indium gallium aluminum phosphide (InGaAl2P4) (space group P-42m) | r2SCAN+D3(BJ) | computed E_g (direct): 1.935 eV
BaSrMgMoO6 (space group F-43m) | GGA-PBEsol | computed E_g (direct): 2.198 eV
Rb4AuHCl2 (space group P2/m) | LDA (VWN) | computed E_g (direct): 2.261 eV
bismuth gallium oxide (BiGaO3) (space group Cm) | LDA | computed E_g (direct): 2.686 eV